Calculated properties

compound, symmetry, system, method, remark, ²⁵Mg isotropic hyperfine coupling constant [MHz], anisotropic ²⁵Mg hyperfine coupling constant b (A∥ = a + 2b) [MHz]
MgO, -, "substitutional Hg impurity at the Mg site (Hg_{Mg}), charge -1, spin 1/2, about Oh symmetry, nucleus: Mg with 6 O at 2.08 to 2.10 Å, 5.95 Å from the atom with the most spin, mean of 12 alike", r2SCAN on HSE06 geometries, the isotropic part lacks core polarization, -0.93, -0.02
alpha-Al2O3, R-3c, "Mg on Al's site next to N on O's site, charge +1, spin 1/2, about C1 symmetry, nucleus: Mg with 5 O at 1.85 to 2.22 Å and 1 N at 2.15 Å, part of the defect, 2.15 Å from the atom with the most spin", PBEsol on HSE06 geometries, the isotropic part lacks core polarization, 1.49, -0.39